When the gas-phase reaction Zn(OMe)2 + H2O → Zn(OH)(OMe) + MeOH is calculated with transition-state theory on PBE0-D3(BJ) (remark: not checked against measurements; the saddle lies below the separated products; the reactants first form a complex; the barrier from the reactants' complex may be much higher), the log10 of the pseudo-first-order rate coefficient (s⁻¹) at 200 °C under 100 Pa of the co-reactant is 5.3, the log10 of the pseudo-first-order rate coefficient (s⁻¹) at 300 °C under 100 Pa of the co-reactant is 4.8 and the log10 of the pseudo-first-order rate coefficient (s⁻¹) at 400 °C under 100 Pa of the co-reactant is 4.5.
We ran transition-state theory on ωB97M-V//PBE0-D3(BJ) on the gas-phase reaction Zr(NEt2)4 + H2O → Zr(NEt2)3(OH) + HNEt2 (remark: not checked against measurements; the reactants first form a complex; the barrier from the reactants' complex may be much higher) and found that its log10 of the pseudo-first-order rate coefficient (s⁻¹) at 200 °C under 100 Pa of the co-reactant is 3.0, its log10 of the pseudo-first-order rate coefficient (s⁻¹) at 300 °C under 100 Pa of the co-reactant is 2.7 and its log10 of the pseudo-first-order rate coefficient (s⁻¹) at 400 °C under 100 Pa of the co-reactant is 2.6.
When the gas-phase reaction RhCp(chd) + NH3 → Rh(NH2)(chd) + CpH (chd: 1,3-cyclohexadiene) is calculated with transition-state theory on PBE0-D3(BJ)//ωB97M-V (remark: not checked against measurements; the saddle lies below the separated products; the barrier from the reactants' complex may be much higher), the log10 of the pseudo-first-order rate coefficient (s⁻¹) at 200 °C under 100 Pa of the co-reactant is -14.7, the log10 of the pseudo-first-order rate coefficient (s⁻¹) at 300 °C under 100 Pa of the co-reactant is -11.7 and the log10 of the pseudo-first-order rate coefficient (s⁻¹) at 400 °C under 100 Pa of the co-reactant is -9.6.
When the gas-phase reaction MoH6 + NH3 → MoH5(NH2) + H2 is calculated with transition-state theory on ωB97M-V//PBE0-D3(BJ) (remark: not checked against measurements; the reactants first form a complex; the barrier from the reactants' complex may be much higher), the log10 of the pseudo-first-order rate coefficient (s⁻¹) at 200 °C under 100 Pa of the co-reactant is 5.0, the log10 of the pseudo-first-order rate coefficient (s⁻¹) at 300 °C under 100 Pa of the co-reactant is 4.8 and the log10 of the pseudo-first-order rate coefficient (s⁻¹) at 400 °C under 100 Pa of the co-reactant is 4.7.